DFT results

When hafnium molybdenum nitride (HfMoN2) in P-3m1, trigonal is calculated with GGA-PBE (remark: doubtful), the average band velocity magnitude at EF is 3.458 10⁵ m/s.
When gold gallium selenide (AuGaSe2) in P3m1, trigonal (in the AuScSe2 lattice) is calculated with revPBE (remark: doubtful), the average band velocity magnitude at EF is 3.640 10⁵ m/s.
We ran DFT-LDA on In2Cd intermetallic in I4/mmm, tetragonal (in the Hg2Cd lattice) (remark: doubtful) and found that its average band velocity magnitude at EF is 12.76 10⁵ m/s.
When CsCl-type IrAl is calculated with GGA-PBEsol, the average band velocity magnitude at EF is 3.875 10⁵ m/s, the G_VRH is 100.0 GPa, the polycrystalline Young's modulus (Hill) is 264.8 GPa, the c11 is 330.8 GPa, the c12 is 210.1 GPa and the c44 is 140.3 GPa.
When delta-TaN is calculated with r²SCAN, the average band velocity magnitude at EF is 10.32 10⁵ m/s.
We ran r²SCAN on InBBi2 in R3m, rhombohedral and found that its average band velocity magnitude at EF is 6.691 10⁵ m/s.
When GeTiN2 in R-3m, rhombohedral (15 GPa) is calculated with GGA-PBEsol, the average band velocity magnitude at EF is 3.194 10⁵ m/s.
When RuPt2Ni intermetallic in P4/mmm, tetragonal is calculated with GGA-PBEsol (remark: doubtful), the average band velocity magnitude at EF is 2.725 10⁵ m/s.
We ran DFT-LDA on hexagonal NiTe and found that its average band velocity magnitude at EF is 5.033 10⁵ m/s.
We ran r²SCAN on TaZrCu intermetallic in I4mm, tetragonal (remark: doubtful) and found that its average band velocity magnitude at EF is 3.241 10⁵ m/s.
We ran revTPSS on AgGaOSe in R3m, rhombohedral (remark: doubtful) and found that its average band velocity magnitude at EF is 4.410 10⁵ m/s.
We ran GGA-PBE on SbSe3 in P4/mmm, tetragonal (remark: doubtful) and found that its average band velocity magnitude at EF is 10.53 10⁵ m/s.